Calculated properties

Within DFT (r2SCAN), rhombohedral AgCd<sub>2</sub>IO<sub>6</sub> (R3) is found to have an energy separation between the two highest valence bands of 0.00 eV.